Simulation summary

clean h-La₂O₃(0001) surface, ordered monolayer of the carboxylic acid C19H38O2 (R-COOH → RCOO* + H*, R = octadecyl, H* on a surface anion), 2.99 molecules per nm², 2 per cell
functional: rev-vdW-DF2
remark: includes a rearrangement of the surface
number of gauche bonds in the tails: 0 per cell
mean number of bonds to the surface: 4 per molecule
mean bond length from the molecule's O to the surface's La: 2.79 Å

H_O (one H on an O site) in amorphous In-Ga-Sn oxide with In:Ga:Sn = 1:1:1, mean over sites
functional: hybrid DFT (HSE06)
remark: a learned potential made the glass; not checked against measurements; leaves out levels buried in the valence band, so may be too shallow; some of its traps are shallow in r2SCAN, and may ionise in a larger cell
filled Kohn-Sham defect level relative to the conduction band minimum (charge -1): -0.77 eV

clean Ir(111) surface, band of the C-C stretch of CH bonded to two C and Ir (mixed with the bend of CH bonded to two C and Ir; the highest in wavenumber of 3 such; one mode per cell) at the reacting site after the step RuCp2 → Ru(C5H5)* + C5H5*, 1.0 nm² cell
functional: rev-vdW-DF2
remark: the product may have lower forms
mean length of the stretching bonds: 1.463 Å

gallium arsenide (GaAs), Si_{Ga}-V_{As} associate, in its lowest form at each charge
functional: hybrid DFT (HSE06)
remark: the pair may not be bound
transition level above the valence band top at a hydrostatic volume change of -1.5% (+2/0): 0.492 eV
transition level above the valence band top at a hydrostatic volume change of +1.5% (+2/0): 0.638 eV
transition level above the valence band top at -2% biaxial strain in the (001) plane in the most favourable orientation (+2/0): 0.265 eV
transition level above the valence band top at +2% biaxial strain in the (001) plane in the most favourable orientation (+2/0): 0.499 eV
transition level above the valence band top at -1% strain under uniaxial stress along [110] in the most favourable orientation (+2/0): 0.421 eV
transition level above the valence band top at +1% strain under uniaxial stress along [110] in the most favourable orientation (+2/0): 0.539 eV

AlMo₃ in Pm-3n, suspended (110)-oriented film, 0.61 nm in thickness,, 7 atomic layers, both faces Mo-terminated and cut 0.87 Å above the next Al layer
functional: DFT (r2SCAN)
remark: not checked against measurements; magnetic here, unlike the bulk, perhaps spuriously
excess energy over the bulk crystal (0 K, surplus atoms referred to Al metal): 0.842 eV/atom
excess energy per nominal surface area (0 K, surplus atoms referred to Al metal): 2.73 J/m²

one Br atom on free-standing monolayer 1H-MoS₂ lacking two S atoms, one from each face and as near each other as possible
functional: RPBE-D3(0) on r²SCAN+rVV10 geometries
remark: r2SCAN+rVV10 missed the one such barrier measured; bonds of the sheet break open; new bonds form within the sheet; the atom probably desorbs more easily than it passes; partly strain, at r2SCAN+rVV10's lattice constant
barrier to pass through the sheet from where it lands: 4.04 eV

ScF3(100) at its fivefold site, ligand transfer F* + SiCl2(CH3)2 → Cl* + SiFCl(CH3)2, which hands Cl to a top Sc atom (originally bonded to 5 F), 1.62 nm² cell
functional: ωB97M-V//r²SCAN+rVV10
remark: not checked against measurements
energy of the most strongly bound state found (relative to the separated reactants): -1.65 eV
reaction energy (from the most strongly bound state found to the separated products): 1.18 eV

ZnInGaO4 in R3m, V on In's site, ordered model, charge +2
functional: HSE06 (partly with r²SCAN force constants) + T-matrix
remark: not checked against measurements; the defect's scattering is probably a little low; a charged defect's resonance can depend on the cell's size; the change in the bonds probably reaches beyond the atoms calculated; the real, disordered material conducts heat much less well
lowest resonant phonon-scattering frequency (sharp or broad, from the scattering phase shifts): 2.5 THz

silicon (Si), C_{Si}-Crᵢ associate, net spin 5 μB at charge +1 and 4 μB at charge 0, in a metastable form at charge +1
functional: hybrid DFT (HSE06)
remark: the pair isn't bound at some charges; the carrier changes its orbital on the way; from an extrapolated curve; such barriers missed their lab check, and real ones can be far lower
classical capture barrier from the configuration-coordinate curves (electron capture at charge +1): 0.03 eV
Marcus capture barrier (electron capture at charge +1): 0.00 eV
Marcus capture barrier (hole capture at charge 0): 0.01 eV

S adatom on the Si-terminated PtSi(011) surface, axes b < a < c, 1.3 S atoms/nm², most stable site
functional: rev-vdW-DF2
remark: this method missed its lab check on pure metals
adsorption energy (S taken from gaseous H2S minus H2, negative if exothermic): -0.97 eV

fluorinated α-Al₂O₃(0001) (15.3 bridging F/nm²) after adsorption of 4.4 HF/nm², 1.37 nm² cell
functional: r²SCAN+rVV10
remark: a rebuilt layer, which a real surface needn't reach; from a provisional projection
mean ICOHP of the intact back bonds to O before the modification (surface Al bonded to 1 F of the added atoms): -4.61 eV
mean ICOHP of the intact back bonds to O after the modification (surface Al bonded to 1 F of the added atoms): -4.75 eV

O interstitial in an amorphous Ga-Zn mixed oxide (Ga:Zn = 1:5 by moles of metal), at a site where it rests at charge 0 as a peroxide ion, with O bonded to Ga at 1.93 Å, Zn at 2.03 Å, Zn at 2.18 Å, and O bonded to Zn at 2.07 Å, Ga at 2.25 Å, Fermi level at the conduction band minimum, against ½O2
functional: DD-PBE0
remark: a learned potential made the glass; not checked against measurements, and a related check on crystals missed; a single hole may be bound too weakly; one site in one model; includes a lasting rearrangement of the glass
formation energy (charge -1): -0.39 eV

Ga₂O₃ (amorphous), O atom (bonded to 3 Ga; 3.88 Å from the defect) at an O vacancy (charge 0; the missing O was bonded to 3 Ga; nearest metals Ga at 1.4 Å, Ga at 1.6 Å, Ga at 2.3 Å, Ga at 3.1 Å and Ga at 3.6 Å)
functional: LAK on r²SCAN geometries
remark: such values missed their lab check; a learned potential made the glass
quadrupole coupling C_Q of ¹⁷O: 5.99 MHz

4H-silicon carbide in P6₃mc, Mg_{Si}-Si_{C} associate, on the quasi-cubic site of C and the quasi-cubic site of Si, net spin 1 μB at charge +3 and 2 μB at charge +2
functional: DD-r²SCAN + one-dimensional multiphonon theory with HSE06 coupling
remark: it has rearranged away from the named sites; one charge is never the lowest (negative U); one vibration describes it poorly; from an extrapolated curve; the repulsion is overstated; depends on where the coupling is taken; such values missed their lab check badly, and real capture can be far faster
direct multiphonon capture cross-section at 300 K (hole capture at charge +2): 4e-24 cm²

product complex of the vapor-phase ligand redistribution TaH₂Br₃ + AlH₃ → TaH₃Br₂ + AlH₂Br, singlet
functional: ωB97X-D3(BJ)
entropy at 298 K and 1 bar relative to the separated reactants: -146.7 J/(mol K)
Ta-Al distance (additional bond between the two reactants): 2.75 Å
Ta-Al Mayer bond order (additional bond between the two reactants): 0.49
Ta-H distance (additional bond between the two reactants): 1.88 Å
Ta-H Mayer bond order (additional bond between the two reactants): 0.50
total Hirshfeld charge on the first reactant's atoms: -0.06 e

amorphous SiO2 with 4.1 F per nm², etch step (*O)SiF3 + CF2(g) → SiF3-CF2-*O (CF2 inserting into the Si-O back bond; once the site has reacted with 2 HF), at a site with one Si that starts bonded to F at 1.56, F at 1.57, F at 1.57 and O at 1.60 Å, whose 1.60 Å bond breaks, 1.45 nm² cell
functional: r²SCAN+rVV10
remark: one patch of a glass that a learned potential made; one site of one small amorphous model; the surface is metastable, as it has a lower form; charges from the smooth valence density
total Bader charge of the atoms that came from the gas (with the products adsorbed): -0.11 e

CoSi₂(110) surface reaction SiI₂N(C(CH₃)(NCH(CH₃)₂))(CH(CH₃)₂) → iPr-amd + SiI₂ (Co/Si termination, all species adsorbed), iPr-amd: N,N'-diisopropylacetamidinate
functional: RPBE//rev-vdW-DF2
remark: not checked against measurements; an adsorbate has partly split
reaction energy (each species adsorbed separately): -0.54 eV

Al8SbAs7 in F-43m, Au on Al's site, an ordered alloy, on the 16e site with 3 As + 1 Sb neighbours at a mean 2.49 Å, with the pure elements as reservoirs
functional: r²SCAN with HSE06 band edges
remark: not checked against measurements
formation energy with Fermi level in mid gap: 2.42 eV
most stable charge with Fermi level in mid gap: -1 e

Si nitride Si-N scission by HF (Si(OH)₃-NHSiH₃ cluster, aqueous phase), 6 further explicit waters, etchant at 1 mol/L, associative path
functional: B3LYP-D4/C-PCM
remark: this method missed its lab check; ωB97M-V's Si-N barriers are far below those from measured etch rates
Gibbs energy rise at 25 °C (between the two points that set ωB97M-V's barrier): 52.2 kJ/mol

monoclinic hafnium oxide in P2₁/c, C_{O}-In_{Hf} associate, charge 0, spin 1/2, on the O site with 3 Hf at a mean 2.08 Å, about C1 symmetry, nucleus: Hf with 7 O at 2.04 to 2.26 Å, 3.02 Å from the atom with the most spin
functional: hybrid DFT (HSE06)
remark: the isotropic part lacks core polarization
isotropic ¹⁷⁷Hf hyperfine coupling a: 28.9 MHz
axial ¹⁷⁷Hf hyperfine coupling b (A∥ = a + 2b): 1.94 MHz

a-In-Zn-O (cation ratio In:Zn = 1:5), Zn atom (bonded to 4 O; 2.44 Å from the defect) at interstitial H (charge +1; as a hydroxyl; nearest metals Zn at 2.2 Å, Zn at 2.4 Å, Zn at 2.4 Å, Zn at 2.7 Å and In at 2.7 Å)
functional: LAK on r²SCAN geometries
remark: such values missed their lab check; a learned potential made the glass; includes a lasting rearrangement of the glass
quadrupole coupling C_Q of ⁶⁷Zn: -14.7 MHz

a-In-Zn-O (cation ratio In:Zn = 1:3), O atom (bonded to 1 In and 3 Zn; 3.24 Å from the defect) at an O vacancy with one H 3.4 Å away (charge -1; as H on metal; the missing O was bonded to 4 Zn; the metals nearest to the vacant site are In at 1.8 Å, Zn at 1.9 Å, Zn at 1.9 Å, Zn at 2.7 Å and Zn at 3.1 Å)
functional: LAK on r²SCAN geometries
remark: such values missed their lab check; a learned potential made the glass; it may ionize in a larger cell; metals trap two of the electrons, and in HSE06 such forms are almost never as stable as charge +1
quadrupole coupling C_Q of ¹⁷O: 2.94 MHz

indium antimonide (InSb), substitutional vanadium impurity at the In site
functional: r²SCAN+rVV10
unpaired electrons (charge 0): 2
local moment on the V atom (charge 0, in its PAW sphere): 2.16 μB

TiN(001)/m-HfO₂(010)/TiN(001) (+7.5 O/nm²), Ti atom (bonded to 4 O at 1.75 to 2.37 Å and 3 N at 2.13 to 2.39 Å; bonded to the added N; 0.9 Å outside the electrode's outer plane) at interstitial N (in the electrode's outer plane) in a stack
functional: PBEsol ΔSCF on r²SCAN geometries
remark: atoms' shifts narrowly missed their lab check; one small model of the interface; includes a wider rearrangement of the stack
core-level Ti 2p binding-energy shift (relative to the same atom without the defect): -0.08 eV
initial-state part of the Ti 2p shift (relative to the same atom without the defect): -0.36 eV
final-state (screening) part of the Ti 2p shift (relative to the same atom without the defect): 0.28 eV